{"compound": "amorphous InGaZnO4 quenched at 3 K/ps", "system": "O atom (bonded to 2 In and 2 Zn at 2.04 to 2.17 Å), quenched, defect-free, sample ID 5", "method": "LAK on r2SCAN geometries", "remark": "such values missed their lab check; a learned potential made the glass", "quadrupole coupling C_Q of ¹⁷O [MHz]": 3.10}